DFT results

Task: estimate the r2SCAN+rVV10 result for Bi5Pd3Ca2 (Cmc2_1).
Answer: states at the Fermi level 0.36 per eV per atom

Task: estimate the DFT (r2SCAN) result for SnZrY (P4/nmm).
Answer: site moments (Zr) 0.12 μB